| formula | space group | system | method | remark | E_surf [J/m2] |
|---|---|---|---|---|---|
| FrPbCO3F | P-6m2 | (11-20) surface, 5.4 Å film | r2SCAN+rVV10 | - | 0.28 |
| Sc2Pt5Zn | Pbam | (100) surface, 8.3 Å film | MACE-MPA-0 (machine-learned potential) | - | 1.80 |
| Rb2Si2Se5 | C2/c | (100) surface, 7.9 Å film | PET-OMAD-S (machine-learned potential) | - | 0.10 |
| Ca6Zn5Ga | Cmmm | (010) surface, 7.6 Å film | r2SCAN+SOC | doubtful: it includes the strain energy of another functional's geometry | 0.77 |
| pyrite-type ZnO2 | - | (001) surface, 4.9 Å film | r2SCAN | - | 0.76 |
| Ni6Zn2C | Fm-3m | (111) surface, 8.3 Å film | HSE06 | doubtful: it includes the strain energy of another functional's geometry | 2.06 |
| NbRu2RhAl2 | P4mm | (110) surface, 6.5 Å film | PBEsol | - | 2.34 |
| MgY8S4 | I4/m | (101) surface, 11.0 Å film | r2SCAN | doubtful: it includes the strain energy of another functional's geometry | 1.21 |
| Mg2Cd3Se3Te2 | R3m | (11-20) surface, 4.4 Å film | TM | doubtful: it includes the strain energy of another functional's geometry | 0.33 |
| SrScCuTe3 | Cmcm | (110) surface, 8.0 Å film | WC | doubtful: it includes the strain energy of another functional's geometry | 0.61 |
| YBiO3 | R-3 | (0001) surface, 19.7 Å film | HSE06 | - | 1.11 |
| B5P2AsSb2 | Imm2 | (010) surface, 6.8 Å film | r2SCAN | - | 1.40 |
| AuSn4Sb | C2/c | (001) surface, 11.8 Å film | HISS | doubtful: it includes the strain energy of another functional's geometry | 0.41 |
| Ge3Si2C | P3m1 | (11-20) surface, 5.5 Å film | PBEsol | - | 0.52 |
| Ca3Zn2Si4 | C2/m | (010) surface, 6.1 Å film | HSE06 | doubtful: it includes the strain energy of another functional's geometry | 1.05 |
| PtNiO2 | R-3m | (11-20) surface, 7.1 Å film | HSE06 | not the ground state; doubtful: it includes the strain energy of another functional's geometry | 0.99 |
| Pd3Ni7 | C2/m | (100) surface, 12.7 Å film | r2SCAN | - | 2.01 |
| SrAuZn2Sn | I4mm | (100) surface, 8.9 Å film | r2SCAN+SOC | doubtful: it includes the strain energy of another functional's geometry | 0.86 |
| V6Au | R-3 | (10-10) surface, 6.4 Å film | PBEsol | - | 2.54 |
| Hf4NbN4 | I4/m | (001) surface, 4.5 Å film | r2SCAN+rVV10 | doubtful: it includes the strain energy of another functional's geometry | 2.11 |
| Zr3RhGa5 | P-62m | (10-10) surface, 17.2 Å film | PET-OMat-S (machine-learned potential) | - | 1.39 |
| Mg2ZnN2 | I4/mmm | (100) surface, 9.4 Å film | HISS | doubtful: it includes the strain energy of another functional's geometry | 1.81 |
| ZrCoSi3 | Cmmm | (100) surface, 7.6 Å film | r2SCAN | - | 1.95 |
| Ti2Ru3Sb2 | R3m | (11-20) surface, 6.5 Å film | PBEsol | - | 1.91 |
| TaWMo2 | P4/mmm | (110) surface, 4.5 Å film | r2SCAN | - | 3.11 |
| InSnBi | F-43m | (110) surface, 5.2 Å film | PBEsol | - | 0.31 |
| K2NaBi | P63/mmc | (10-10) surface, 14.8 Å film | r2SCAN+SOC | doubtful: it includes the strain energy of another functional's geometry | 0.47 |
| GaInAs2 | Pmc2_1 | (110) surface, 7.2 Å film | optB88-vdW | doubtful: it includes the strain energy of another functional's geometry | 0.54 |
| VPd2Au2 | I4/mmm | (110) surface, 5.9 Å film | PET-OMat-S (machine-learned potential) | - | 1.42 |
| Ca2Pt2GaSn3 | Cm | (010) surface, 10.9 Å film | HSE06 | doubtful: it includes the strain energy of another functional's geometry | 0.90 |
| Sc2HfZn6 | P6/mmm | (10-10) surface, 12.9 Å film | optB88-vdW | doubtful: it includes the strain energy of another functional's geometry | 1.57 |
| ZnWO4 | P21/c | (010) surface, 4.7 Å film | HSE06 | - | 0.28 |